formula  space group  theory  remark  ΔE_f [eV atom⁻¹]  measured
AgGaSe2  P-4m2  GGA-PBEsol  -  -0.38  AgGaSe2 (I-42d): formation enthalpy -239.4 kJ/mol, or -0.6203 eV/atom (298 K, EMF)
Sn2GePb5  Cmm2, #35  SCAN+rVV10  -  0.11  -
Ni3Rh  I4/mmm, #139  r²SCAN+rVV10  -  0.00  -
Au5Sn  C2  mBEEF  -  -0.06  Au5Sn (ζ′, hcp, R32): formation enthalpy -34.8 kJ/mol
Al2Ni3Co  P2/m, #10  RPA@PBEsol  doubtful: it includes the strain energy of another functional's geometry  -0.37  -
AlAuHf  P63/mmc, #194  PET-OMat-S (machine-learned potential)  -  -0.55  -
ZnMgTi2Lu4N2  I4/mmm, #139  r²SCAN  -  -0.83  -
TiNb2Sb  P42/mmc  r²SCAN  -  -0.37  -